Computed values

clean (001)-oriented monoclinic HfO$_2$ surface, surface Hf atom (bonded to 6 O, and to F of the adsorbate; 1.0 Å below the adsorbate-free surface's top heavy atom) beside reacted ClF3 (split into ClF (on O) and 2 × F (on Hf)), at a coverage of 0.95/nm² by PBEsol ΔSCF on r2SCAN+rVV10 geometries (remark: its lab check passed, but had no case like this; the surface is metastable, as it has a lower form; its calibration, in a metal, may not carry over; other products may be lower; less sure for a transition metal in a compound) => core-level Hf 4f7/2 binding energy (from the vacuum level of the adsorbate-free surface, calibrated to one measured line) 21.75 eV